Q: What does PBEsol give for the (0 1 0) surface of CdHg2Zn2Se5 (Imm2, No. 44) (8.3 Å thick layer)?
A: The ionisation energy is 5.39 eV.

Q: What does HSE06 give for the (100) surface of Sc4FeCo3 (I4/mmm) (8.7 Å film)?
A: The DOS within ~0.2 eV of EF is 0.302 states/eV per atom and the maximum spin magnetic moment on a single atom is 2.732 Bohr magnetons.